{"formula": "Si(111) slab with every first-layer Si singly terminated by H", "case": "Xe atom (no bond to the surface) of reacted XeF2 (split into Xe (with no bond to the surface), F (on Si) and HF (with H from the slab, with no bond to the surface)), 0.87 nm⁻² coverage", "xc": "HSE06 ΔSCF on r2SCAN+rVV10 geometries", "remark": "not checked against measurements; other products may be lower", "Xe 3d5/2 core-level shift with respect to Xe bound to 2 F atoms in gaseous XeF₂ [eV]": -4.70}
{"formula": "breaking of the germanium-hydrogen bond in GeH(SiH₃)F-H (a molecular model of SiGe) by the F⁻ ion in water", "case": "3 added explicit waters, c(etchant) = 1 mol/L, along the associative path", "xc": "DLPNO-CCSD(T)/CBS//B3LYP-D4 plus ωB97M-V/SMD solvation", "remark": "this method missed its lab check", "G_rel of the reactant complex (RC) at 25 °C, with the infinitely separated reactants set to zero [kJ mol⁻¹]": 35.5, "G(TS1) − ΣG(isolated reactants) at 25 °C (Ge–O bond formation and 2 H transfers) [kJ mol⁻¹]": 79.0, "ΔG(separated reactants → intermediate adduct) at 25 °C [kJ mol⁻¹]": 44.7, "Gibbs energy of the second transition state relative to the separated reactants (Ge-F forms, Ge-H breaks and 2 H transfers, 25 °C) [kJ/mol]": 164.3, "free energy of the product complex with respect to the isolated reactants at 25 °C [kJ mol⁻¹]": 7.4}
{"formula": "hydroxylated (-111) surface of monoclinic HfO₂ with 2.3 terminal and 2.3 bridging OH groups per nm²", "case": "Cl atom (bonded to B, and to Hf of the surface; one of 2 alike) of intact adsorbed BCl3, 0.76 nm⁻² coverage", "xc": "r2SCAN on r2SCAN+rVV10 geometries", "remark": "a bond of the surface opens", "ground-state q_Bader(Cl) [e]": -0.71, "final-state partial charge on Cl from Bader analysis, including the charge of the core hole [e]": 0.02, "number of electrons gained by the adsorbate on core-hole formation from Bader analysis, which overestimates the charge transfer": 0.17, "highest minus lowest initial-state Cl 2p3/2 core-level shift (CLS) among like atoms [eV]": 0.30}
{"formula": "gas-phase reaction Al(CH3CH(CH3)O)(CH3)2 + cyclo[NHSiH2NHSiH2] → Al(NHSiH2NHSiH2CH3)(CH3CH(CH3)O)(CH3)", "case": "second reactant: a molecular model of a silazane ring of two Si; surface modeled: silicon nitride", "xc": "PBE0-D3(BJ)//ωB97X-D3(BJ)", "remark": "not checked against measurements; a structure keeps a stray imaginary mode", "298 K activation enthalpy for the singlet channel measured from the separated-reactant asymptote [kJ mol⁻¹]": -36.7}